Computed values

Compound  Symmetry  Case  Functional  Remark  Result
BaTiO3  C2221  As substituting for O (site 5 of 5), 1 in 18  MS1  doubtful: it includes the strain energy of another functional's geometry  energy of substitution 7.53 eV
HfTi2N(100) surface  Cmmm, no. 65  11.4 Å film  MACE-MPA-0 (machine-learned potential)  -  surface energy per unit area 1.65 J m-2
Rb3FeO3  C2/m, no. 12  iron-site tin, 1 in 6  mBEEF  doubtful: it includes the strain energy of another functional's geometry  energy of substitution 0.86 eV
Cd2SnSe4  I-4, no. 82  -  DFT (PBEsol)  -  calculated width of the largest electronic gap close to EF 0.658 eV; calculated energy separation between the highest filled and lowest empty states 0.658 eV
Cs3GeF7  P4/mbm, no. 127  cesium-site potassium (10-fold site), 8.33% K  HSE06 hybrid DFT  -  calculated width of the largest electronic gap close to EF 6.840 eV; calculated energy separation between the highest filled and lowest empty states 6.840 eV
ZrCoSi(001) surface  Pnma, no. 62  17.6 Å film  HSE06 hybrid DFT  -  mean density of states in a window of roughly ±0.2 eV centred on EF 0.507 states/eV per atom
VMo4  R-3m, no. 166  -  HSE06 hybrid DFT  -  mean density of states in a window of roughly ±0.2 eV centred on EF 0.411 states/eV per atom
HfTaCN  R-3m  -  r2SCAN+SOC  doubtful: it includes the strain energy of another functional's geometry  formation energy -1.23 eV/atom
cubic Laves phase LaCo2  -  -  r2SCAN+rVV10  -  formation energy 0.08 eV/atom
Ti2NiB2  P4/mbm, no. 127  nickel-site palladium, 1 in 8  HSE12s  -  mean density of states in a window of roughly ±0.4 eV centred on EF 0.360 states/eV per atom
BaSrRu2O6(100) surface  I-42m, no. 121  8.3 Å film  HSE06 hybrid DFT  doubtful: it includes the strain energy of another functional's geometry  surface energy per unit area 0.98 J m-2
Mo2Pd3(101) surface  I4/mmm, no. 139  8.1 Å film  r2SCAN meta-GGA  -  work function φ 4.51 eV
In2B4SbAs5  Cm, no. 8  -  BEEF-vdW  -  calculated VBM–CBM gap 0.00 eV
HfTaTi2Se8  C2/m, no. 12  nanosheet, 1 layer  HSE06+D3(BJ)  -  calculated VBM–CBM gap 0.00 eV
Sn7Ge9  P3m1, no. 156  neutral germanium monovacancy (site 2 of 9), 48-atom cell  DFT (PBEsol)  doubtful: the moment doesn't fit the electron count, so bands are partly filled on this k-mesh  calculated energy separation between the highest filled and lowest empty states 0.000 eV
BaAuGa2  Cmcm  (001) surface, 10.8 Å film  r2SCAN+SOC  -  work function φ 3.10 eV